We ran PBE on B2 RuNb (remark: doubtful: the cell is unstable against strain in DFT) and found that its c11 is 140.5 GPa, its c12 is 281.0 GPa and its c44 is 71.70 GPa.
We ran MACE-MPA-0 (machine-learned potential) on Sb2CuSn (No. 225) (remark: doubtful: the cell is unstable against strain in DFT) and found that its c11 is 46.32 GPa, its c12 is 63.28 GPa and its c44 is -34.84 GPa.
When PbHgSeTe (R3m) is calculated with PET-OMat-S (machine-learned potential), the c11 is 12.85 GPa, the c12 is 20.44 GPa, the c13 is 6.07 GPa, the c33 is 32.68 GPa and the c44 is -15.14 GPa.
When FeTi3Si4 (No. 146) is calculated with PET-OMat-S (machine-learned potential), the c11 is 209.9 GPa, the c12 is 141.5 GPa, the c13 is 94.61 GPa, the c33 is 251.0 GPa and the c44 is 34.43 GPa.